Computed values

O-deficient site (V_O) with added F close to the a-SiO2/a-InGaZnO4 interface, 3.1 Å into the amorphous InGaZnO4 from interface 2 by HSE06 (remark: one site in one model; a lower structure may be missing; not checked against measurements) -> defect passivation energy, F2 molecule reference, mid-gap Fermi level of amorphous InGaZnO4 (negative = energy released) -3.57 eV, passivation reaction energy with HF as source and 1/2 H2 as by-product, E_F at mid-gap of amorphous InGaZnO4 (negative if exothermic) -0.67 eV
Ga-site W with added F close to the a-Al2O3/a-InGaZnO4 interface, 6.7 Å into the amorphous InGaZnO4 from interface 1 by HISS (remark: one site in one model; includes a wider rearrangement of the stack; not checked against measurements) -> defect passivation energy, F2 molecule reference, mid-gap Fermi level of amorphous InGaZnO4 (negative = energy released) -1.87 eV, passivation reaction energy with HF as source and 1/2 H2 as by-product, E_F at mid-gap of amorphous InGaZnO4 (negative if exothermic) 1.17 eV
O-deficient site (V_O) with added F close to the a-HfO2/a-InGaZnO4 interface, 1.0 Å into the amorphous InGaZnO4 from interface 1 by r2SCAN (remark: one site in one model; includes a wider rearrangement of the stack; a lower structure may be missing; not checked against measurements) -> defect passivation energy, F2 molecule reference, mid-gap Fermi level of amorphous InGaZnO4 (negative = energy released) -2.94 eV, passivation reaction energy with HF as source and 1/2 H2 as by-product, E_F at mid-gap of amorphous InGaZnO4 (negative if exothermic) -0.13 eV
O-deficient site (V_O) with added F close to the a-Al2O3/a-InGaZn4O7 interface, 0.1 Å into the amorphous Al2O3 from interface 1 by HISS (remark: one site in one model; a nearby site is lower; a lower state of another sort isn't counted; a lower structure may be missing; not checked against measurements) -> defect passivation energy, F2 molecule reference, mid-gap Fermi level of amorphous InGaZn4O7 (negative = energy released) -4.09 eV, passivation reaction energy with HF as source and 1/2 H2 as by-product, E_F at mid-gap of amorphous InGaZn4O7 (negative if exothermic) -1.05 eV
O-deficient site (V_O) with added F close to the a-HfO2/a-In3GaZn2O8 interface, 2.9 Å into the amorphous In3GaZn2O8 from interface 1 by r2SCAN (remark: one site in one model; includes a wider rearrangement of the stack; a lower structure may be missing; not checked against measurements) -> defect passivation energy, F2 molecule reference, mid-gap Fermi level of amorphous In3GaZn2O8 (negative = energy released) -3.39 eV, passivation reaction energy with HF as source and 1/2 H2 as by-product, E_F at mid-gap of amorphous In3GaZn2O8 (negative if exothermic) -0.57 eV
a regular Si-Si bond with added 2 F near the interface of SiO2 on Si(001), 0.2 Å into the amorphous SiO2 from interface 2 by r2SCAN (remark: one site in one model; not checked against measurements) -> passivation energy E_pass vs. molecular F2 (E_F = E_v + E_g/2 of Si, exothermic if negative) -7.69 eV, passivation reaction energy (negative if exothermic) from 2 HF, releasing H2 (Fermi level at mid-gap of Si) -2.06 eV
a C dangling bond (backed by three Si) with added F near the interface of SiO2 on the polar faces of 4H-SiC (model 3), 0.9 Å into the 4H-SiC from interface 2, the C face, (000-1), of 4H-SiC against SiO2 by HSE06 (remark: one site in one model; the site was built around H, so may be tight; a lower structure may be missing; not checked against measurements) -> passivation energy E_pass vs. F2 molecules at E_F = E_v + E_g/2 of 4H-SiC (exothermic if negative) -3.08 eV, passivation reaction energy (negative if exothermic) from HF, releasing 1/2 H2 (Fermi level at mid-gap of 4H-SiC) -0.18 eV
O vacancy decorated with 2 F atoms near the amorphous HfO2/amorphous In2O3 interface, 1.0 Å into the amorphous HfO2 from interface 1 by r2SCAN (remark: one site in one model; a lower structure may be missing; not checked against measurements) -> defect passivation energy, F2 molecule reference, mid-gap Fermi level of amorphous In2O3 (negative = energy released) -6.17 eV, ΔE for passivation by 2 HF with H2 released, negative if exothermic, E_F at mid-gap of a-In2O3 -0.53 eV
O-deficient site (V_O) with added F close to the a-HfO2/a-InGaZn4O7 interface, 0.2 Å into the amorphous HfO2 from interface 1 by r2SCAN (remark: one site in one model; the defect moves or rebonds away from this site; a lower structure may be missing; not checked against measurements) -> defect passivation energy, F2 molecule reference, mid-gap Fermi level of amorphous InGaZn4O7 (negative = energy released) -1.73 eV, passivation reaction energy with HF as source and 1/2 H2 as by-product, E_F at mid-gap of amorphous InGaZn4O7 (negative if exothermic) 1.09 eV
an O vacancy with added 2 F near the interface of amorphous Al2O3 on bixbyite In2O3(001), 0.1 Å into the amorphous Al2O3 from interface 1 by HSE06 (remark: one site in one model; a nearby site is lower; a lower state of another sort isn't counted; a lower structure may be missing; not checked against measurements) -> passivation reaction energy E_r w.r.t. molecular F2, with the Fermi level midway between the VBM and CBM of In2O3 in the bixbyite structure (negative values exothermic) -5.06 eV, passivation reaction energy (negative if exothermic) from 2 HF, releasing H2 (Fermi level at mid-gap of bixbyite In2O3) 0.75 eV